Calculated properties

Q: What does a mean-field microkinetic model on RPBE//rev-vdW-DF2 (worse than guessing on published processes) give for thermal ALD of NiAl on Al/Ni-terminated NiAl(110) from Ni(CO)4, then Al(CH3)3, then H2 (doses: 10 Pa for 2 s then 100 Pa for 10 s then 100 Pa for 10 s, with 5 s purges) (remark: this model missed its lab check; growth from the precursor alone may be false; the model has no sink for the precursor's carbon, so any that stays limits growth; the cycles deposit an excess of the co-reactant's metal, with solid C favoured; the co-reactant alone keeps depositing its own metal)?
A: The net growth per cycle (GPC) of Al at 400 °C is 1.1 atoms/nm² and the net growth per cycle (GPC) of Ni at 400 °C is 0.00 atoms/nm².